Computed values

r²SCAN ΔSCF run on cubic BAs, vacancy-H pair (V_B–H_i), charge -2, atom: As with 3 B at 2.07 Å, 2.0 Å from the defect (remark: such values missed their lab check) finished: core-level As 3d binding-energy shift (relative to the perfect crystal) = -2.15 eV, initial-state part of the As 3d shift (relative to the perfect crystal) = -2.12 eV, final-state (screening) part of the As 3d shift (relative to the perfect crystal) = -0.03 eV
r²SCAN ΔSCF on HSE06 geometries run on Al2O3-covered, arsenic-terminated In0.5Ga0.5As(001), As atom (bonded to 1 Ga at 2.46 Å, 1 Al at 2.51 Å and 1 In at 2.69 Å; 0.0 Å from the defect's centre; 0.8 Å into the In0.5Ga0.5As from the interface) at an As dangling bond (backed by one Al, one Ga and one In) (charge -1; 0.8 Å into the In0.5Ga0.5As from the interface) in a stack (remark: atoms' shifts narrowly missed their lab check; one small model of the interface; the alloy is an ordered stand-in) finished: core-level As 3d binding-energy shift (relative to the same atom without the defect) = -1.37 eV
r²SCAN ΔSCF run on zinc blende GaAs, N at an interstitial site (N_i), charge -1, atom: As with 1 N at 1.84 Å and 3 Ga at 2.37 to 2.69 Å, 1.8 Å from the defect (remark: such values missed their lab check; one k-point can split like atoms by about 0.3 eV) finished: core-level As 3d binding-energy shift (relative to the perfect crystal) = -0.78 eV, initial-state part of the As 3d shift (relative to the perfect crystal) = -0.83 eV, final-state (screening) part of the As 3d shift (relative to the perfect crystal) = 0.05 eV
r²SCAN ΔSCF run on CuAu-type InGaAs2, S incorporated on the As sublattice (SAs), In and Ga in alternate (001) planes (the real alloy is mostly random), charge +1, atom: As with 2 Ga at 2.48 Å and 2 In at 2.61 to 2.64 Å, 4.1 Å from the defect (remark: such values missed their lab check; one k-point can split like atoms by about 0.3 eV) finished: core-level As 3d binding-energy shift (relative to the perfect crystal) = 0.28 eV, initial-state part of the As 3d shift (relative to the perfect crystal) = 0.27 eV, final-state (screening) part of the As 3d shift (relative to the perfect crystal) = 0.01 eV